Q: What does HSE give for the (100) surface of perovskite BiInO3 (space group Pna2_1) (d_slab = 6.0 Å)?
A: The calculated E_g^dir is 3.804 eV.

Q: What does HSE give for the (11-20) surface of Ba2IrNiZn6 intermetallic (space group R-3m) (d_slab = 13.2 Å)?
A: The D(E) averaged from about 0.2 eV below to about 0.2 eV above E_F is 0.331 states/eV per atom.